Calculated properties

formula  case  theory  remark  result
bare α-quartz SiO2(0001), closed by siloxane bridges  reaction H2S → SH* + H* (dissociative adsorption), 1.44 nm² cell  HSE06-D3(BJ)//r2SCAN+rVV10 with a ωB97M-V cluster correction  r2SCAN+rVV10 missed its lab check on barriers; may be largely strain; the products lie above the transition state; the saddle covers only part of the step; the saddle may be that of another motion  activation energy Ea measured from the adsorbed state 2.30 eV; energy of the activated complex with the isolated reactants taken as zero 2.10 eV
H-covered Si(001)-2×1  reaction BCl3(g) + H* → BCl2* + HCl(g) (exchange with a surface group; the two bonds swap partners) at a surface Si atom, 2.36 nm² cell  RPBE//r2SCAN+rVV10  not checked against measurements  Ea from the adsorbed state 1.75 eV; ΔE‡ measured from the infinitely separated reactants 1.95 eV; reverse reaction barrier relative to the adsorbed product state 0.93 eV; ΔE‡_overall, largest rise from any state to a subsequent one, desorption step included 1.95 eV